First-principles data

CdS3Te2Zn4 (space group Imm2), (100) slab, film 8.1 angstroms in thickness
functional: r2SCAN+D3(BJ)-ATM
conduction band minimum below the vacuum level: 3.58 eV

CdHg2S2Se (space group Cmc2_1), (010) slab, film 3.6 angstroms in thickness
functional: DFT (PBEsol)
conduction band minimum below the vacuum level: 4.25 eV

Al3Cu2Sr (space group Cmcm), neutral V_Al (7-fold site), relative to the pure elements, supercell of 24 atoms
functional: PET-OMat-S (machine-learned potential)
E_f: 1.48 eV

CoPt5 (space group P4/mmm), (110) slab, film 7.7 angstroms in thickness
functional: DFT-LDA
computed band gap: 0.00 eV

beryllium diphosphide (space group C2/c), (001) slab, film 11.2 angstroms in thickness
functional: r2SCAN meta-GGA
average distance from each atom to its closest neighbor: 2.138 Å
film thickness t from the outermost nuclear positions: 10.11 Å
shortest interatomic distance: 2.063 Å

ordered Sn0.5Ge0.25Si0.25 (space group C2/m)
functional: r2SCAN meta-GGA
mean atomic volume: 28.0 Å³ per atom

Ge5S2Se4Sn3Te2 (space group I4mm)
functional: PET-OMat-S (machine-learned potential)
mean atomic volume: 26.4 Å³ per atom

PdSiSe3 (space group C2/m)
functional: r2SCAN+rVV10
median optical transition energy: 4.152 eV

Ga2PdRu (space group Fm-3m), (110) slab, film 8.5 angstroms in thickness
functional: r2SCAN+SOC
remark: doubtful: it includes the strain energy of another functional's geometry
specific surface energy: 1.26 J/m2

AgAl2Cu2Pt3 (space group Pmmm), Pd_Cu, on 1 of 8 sublattice sites
functional: SOGGA
substitutional energy: -0.38 eV

CoC4N2H8O4 (space group C2/m), neutral H_i, supercell of 38 atoms
functional: rVV10
computed maximum gap around the Fermi energy: 0.557 eV
computed HOMO-LUMO energy gap ΔE_HL: 0.000 eV

Ba3O9Ru2Sc (space group P-3m1)
functional: PBEsol+DMFT
maximum long-time d-shell magnetic moment in the paramagnetic phase: 1.762 μB
instantaneous d-shell moment (maximum over sites): 2.217 μB

O6PbReSrZn (space group I-4)
functional: HSE06 hybrid DFT
net magnetic moment μ: 0.10 μB per atom

Mg4RhNi (space group I422)
functional: MN15-L
electronic DOS in a window of about ±0.4 eV centered on the Fermi energy: 0.424 states/eV per atom

DyK3O8V2 (space group P-3m1), P_O (2-fold site), 12.5% P-doped
functional: DFT (PBEsol)
remark: not the ground state
unit-cell edge length a: 5.891 Å
c lattice constant: 8.558 Å
mean nearest-neighbor distance d_NN of the dopant site: 2.209 Å
ΔV/V (per-atom volumes): 13.56 %

C6MoSi4Zr (space group Pmm2), neutral C_Si (site 3 of 4), supercell of 48 atoms
functional: r2SCAN meta-GGA
electronic DOS in a window of about ±0.4 eV centered on the Fermi energy: 0.198 states/eV per atom

SiGeS2 (space group Cm)
functional: PBEsol+D3(BJ)
remark: doubtful: it includes the strain energy of another functional's geometry
mixing energy relative to SiS and GeS in the Cmc21 structure: 13.90 meV per atom

Au3In4Sn2 (space group I-4m2), neutral C_i, supercell of 45 atoms
functional: rev-vdW-DF2
electronic DOS in a window of about ±0.4 eV centered on the Fermi energy: 0.358 states/eV per atom

InCu2Ce (space group No. 225), neutral Cu-on-Ce antisite, 32-atom cell
functional: DFT (PBEsol)
average outward breathing displacement of the defect's nearest neighbours: -0.462 Å
maximum host-atom displacement: 0.462 Å

Nb5Ir7 (space group Pmm2), Fe substituting for Ir (site 5 of 5), 1 in 14
functional: DFT (PBEsol)
substitutional energy: 0.92 eV

Ho2O2Sb (space group I4/mmm)
functional: MACE-MPA-0 (machine-learned potential)
bulk elastic modulus: 85 GPa

CsRbSbTl (space group Imm2)
functional: HSE06 hybrid DFT
computed band gap: 0.40 eV

NaRhSe2 (space group R3m), Cl_Se (site 1 of 2), 25% Cl-doped
functional: WC
remark: doubtful
total magnetization of the cell: 0.225 μB
maximum local spin moment: 0.138 μB

GeIrNi2 (space group P4/mmm), neutral V_Ge, supercell of 32 atoms
functional: DFT (PBEsol)
electronic DOS in a window of about ±0.4 eV centered on the Fermi energy: 1.041 states/eV per atom
spin polarization around the Fermi energy: -6.43 %
total magnetization of the cell: 2.641 μB
maximum local spin moment: 0.191 μB

CaFe2SiP (space group I4mm)
functional: r2SCAN meta-GGA
unit-cell edge length a: 3.870 Å
c lattice constant: 9.723 Å

WRh3 (space group P63/mmc), Re substituting for W, 16.7% Re
functional: r2SCAN+SOC
electronic DOS in a window of about ±0.4 eV centered on the Fermi energy: 0.750 states/eV per atom

Ca3MnN3 (space group Cmcm), C substituting for N (5-fold site), 1 in 12
functional: r2SCAN meta-GGA
total magnetization of the cell: 1 μB
maximum local spin moment: 1.663 μB

Re2SeTe3 (space group P-1), neutral O interstitial, 36-atom cell, from the pure elements
functional: r2SCAN+rVV10
E_f: -0.56 eV

Ag2As2BaCa (space group P-3m1)
functional: DFT (PBEsol)
formation energy: -0.79 eV per atom

Ag4AlSc5 (space group P4/mmm)
functional: r2SCAN meta-GGA
unit-cell edge length a: 3.408 Å
c lattice constant: 17.08 Å
mass density: 5.718 g/cm^3
average distance from each atom to its closest neighbor: 2.941 Å
shortest interatomic distance: 2.925 Å

D022 NbPd3 (space group I4/mmm), Ru_Pd (site 2 of 2), on 1 of 27 sublattice sites
functional: rMS-RPBEl
remark: doubtful: it includes the strain energy of another functional's geometry
substitutional energy: 0.82 eV

Cd2HgTe3 (space group Cm)
functional: LAK
computed maximum gap around the Fermi energy: 0.651 eV
computed HOMO-LUMO energy gap ΔE_HL: 0.651 eV